Simulation summary

AlVB4 in P6/mmm; r2SCAN; net magnetic moment 0.00 μB per atom
YbCrO3 (ytterbium chromite) in Pnma; r2SCAN+U; net magnetic moment 0.00 μB per atom
Cu2BeSiTe4 in I-42m; r2SCAN; net magnetic moment 0.00 μB per atom
GaY3O6 in Cmc21; PBE0; net magnetic moment 0.00 μB per atom
Cr3AlMn2Se8 in R-3m; r2SCAN; net magnetic moment 1.36 μB per atom
Na2GeP2 in Ibam; r2SCAN+rVV10; net magnetic moment 0.00 μB per atom
SnLi5 in P6/mmm; r2SCAN; net magnetic moment 0.00 μB per atom
DyRuB2 in Pnma; r2SCAN (remark: 4f moments left out); net magnetic moment 0.00 μB per atom
Ag2Pd5Nb in I4/mmm; r2SCAN; net magnetic moment 0.00 μB per atom
Ru6ScP4 in P-6m2; r2SCAN; net magnetic moment 0.00 μB per atom
Mo3B in Cmcm; r2SCAN; net magnetic moment 0.00 μB per atom
AsSeS in C2/m; vdW-DF-cx; net magnetic moment 0.00 μB per atom
Sn2Sr5P6 in Pbam; r2SCAN+rVV10; net magnetic moment 0.00 μB per atom
CdHf4C3 in P63/mmc; r2SCAN; net magnetic moment 0.00 μB per atom
Zn2TeSe in P-4m2; r2SCAN+rVV10; net magnetic moment 0.00 μB per atom
Ga2AgAsSe2 in I-4m2; r2SCAN+rVV10; net magnetic moment 0.00 μB per atom